DFT results

Sn₂CaS₃ (No. 164), under 3 GPa
functional: HSE06
dilatation ΔV/V: -4.558 %

AuAsO₄ (No. 15)
functional: OFR2
remark: doubtful: it includes the strain energy of another functional's geometry
E_form: -0.72 eV per atom